Simulation summary

Q: What does r²SCAN+rVV10 give for BiSc8S4 (space group I4/m)?
A: The magnetic moment is 0.00 μB per atom.

Q: What does r2SCAN meta-GGA give for bismuth zirconate (Bi2Zr2O7) (space group Fd-3m)?
A: The magnetic moment is 0.00 μB per atom.

Task: estimate the MS2 result for ScRhAl5 (space group P4/mmm).
Answer: magnetic moment 0.00 μB per atom

Q: What does r²SCAN+rVV10 give for mercury(I) azide (HgN3) (space group P2_1/c)?
A: The magnetic moment is 0.00 μB per atom.

Task: estimate the r²SCANh result for Ti2VO5 (space group Cc).
Answer: magnetic moment 0.00 μB per atom

Task: estimate the r2SCAN meta-GGA result for Th2Re2Si2C (space group C2/m).
Answer: magnetic moment 0.00 μB per atom

Q: What does HSE06+D3 give for In2CrTe4 (space group C2/m) (remark: the magnetic order is undecided)?
A: The magnetic moment is 0.00 μB per atom.

Task: estimate the r²SCAN+rVV10 result for CaNbO4 (space group P-1).
Answer: magnetic moment 0.00 μB per atom